Within DFT-PBEsol, VCr₃(001) (No. 63) (4.0 Å thick film) is found to have an average DOS within approximately ±0.2 eV of the Fermi level of 1.393 states/eV per atom.

Substitutional Ta on the Ni site in NiAl₂O₄ (nickel(II) aluminate) (No. 141) (sublattice concentration 1/4) was studied in BEEF-vdW, where its average DOS within approximately ±0.4 eV of the Fermi level equals 0.280 states/eV per atom, its electron spin polarization in an energy window around EF equals -76.34 %, its total spin magnetic moment of the cell equals 3 μB and its max. atomic spin moment ms equals 1.294 μB.

Within PET-OMat-S (machine-learned potential), LaPd₂Ga(112̄0) (No. 166) (8.8 Å thick film) is found to have a surface energy of 1.0 J/m2.

Within DFT-HSE06, Cd₂Zn₄STe₅ (No. 8) is found to have a computed electronic band gap of 1.7 eV.

Within PET-OMat-S (machine-learned potential), TaMn₄Cr (No. 38) is found to have a bulk elastic modulus of 138 GPa.

Within vdW-DF, a neutral Ag-on-Sn antisite defect (site 1 of 2) in AgSn₄Sb₅ (No. 139) (50-atom simulation cell, with respect to the elemental phases) (remark: doubtful: it includes the strain energy of another functional's geometry) is found to have a defect formation enthalpy ΔHf of 0.3 eV.

CrFeCo₂(100) (No. 119) (3.5 Å thick film) was studied in DFT-PBEsol, where its WF equals 4.3 eV.

Within DFT-r2SCAN, a (001)-oriented film of HfIn₂ (roughly 13 Å in thickness, outermost In sites occupied by Al) is found to have an average DOS within approximately ±0.2 eV of the Fermi level of 0.369 states/eV per atom.

Within DFT-r2SCAN, substitutional Ta on the vanadium site in Y₂VIr₃ (No. 166) (sublattice concentration 1/4) is found to have a ΔE_sub of -0.2 eV.

CuNb₂O₆ (copper(II) niobate) (No. 2) was studied in DFT-PBEsol (remark: not the ground state), where its bulk elastic modulus equals 106 GPa.

AgGaSeSO₈ (No. 8) was studied in DFT-PBEsol (remark: doubtful: two programs disagree under PBEsol), where its computed electronic band gap equals 1.4 eV.

A neutral Pd-on-Sn antisite defect in Pd₈InSn₂ (No. 71) (periodic cell with 33 atoms) was studied in DFT-HSE06, where its average DOS within approximately ±0.4 eV of the Fermi level equals 0.299 states/eV per atom.

CsRbPdH₄ (No. 118) was studied in DFT-HSE06 (remark: doubtful: it includes the strain energy of another functional's geometry), where its formation enthalpy equals -0.3 eV atom⁻¹.

Within HSE06+BSE, AlTaO₄ (aluminum orthotantalate) (No. 13) is found to have a binding energy E_bind of the lowest momentum-direct exciton of 0.764 eV, an excitation energy of the lowest-lying bright excitonic state of 4.824 eV and a BSE refractive index at 589 nm of 2.205.

Substitutional Be on the Bi site in rhombohedral Ba₂BiTaO₆ (sublattice concentration 1/4) was studied in DFT-r2SCAN (remark: doubtful), where its total spin magnetic moment of the cell equals 0.407 μB and its max. atomic spin moment ms equals 0.021 μB.

Ca₄GeS₅ (No. 79) was studied in DFT-PBEsol, where its photon energy at which the absorption coefficient reaches 10 μm⁻¹ equals 2.227 eV, its R at 589 nm equals 29.25 %, its refractive index n (λ = 589 nm) equals 3.355, its extinction coefficient at 589 nm equals 0.052, its refractive index n (λ = 193 nm) equals 1.867 and its extinction coefficient at 193 nm equals 1.616.

Within DFT-HSE06, Ca₂Ru₃CoB₄ (No. 115) is found to have an average DOS within approximately ±0.4 eV of the Fermi level of 0.273 states/eV per atom.

Y₂RuF₂(101) (No. 139) (13.5 Å thick film) was studied in DFT-r2SCAN, where its mean nearest-neighbour distance equals 2.385 angstrom, its slab thickness between the outermost nuclei equals 14.98 angstrom and its minimum nearest-neighbour distance equals 2.223 angstrom.

The (11-20) surface of TaW2MoP4 (P-6m2) (4.8 Å film) was studied in DFT-HSE06, where its computed electronic band gap equals 0.0 eV.

Within r²SCAN+D3(BJ), a two-dimensional structure of ordered W₀.₂₅Mo₀.₇₅SeTe (No. 8) (layer number N = 1) is found to have a cleaving energy of 0.5 J/m2.

Within SCAN0, a neutral Mn-on-Te antisite (7-fold site) in K6MnTe4 (P63mc) (44-atom cell) is found to have a max. atomic spin moment ms of 4.547 μB.

In substituting for Ge (site 1 of 6) in SnGe15 (P-42m) (6.67% In) was studied in DFT-r2SCAN, where its average DOS within approximately ±0.4 eV of the Fermi level equals 0.146 states/eV per atom.

NbCu₂Al (No. 123) was studied in DFT-r2SCAN, where its volume equals 14 Å^3/atom.

The (110) surface of KNa2Sb (Fm-3m) (5.4 Å film) was studied in MACE-MPA-0 (machine-learned potential), where its surface energy equals 0.2 J/m2.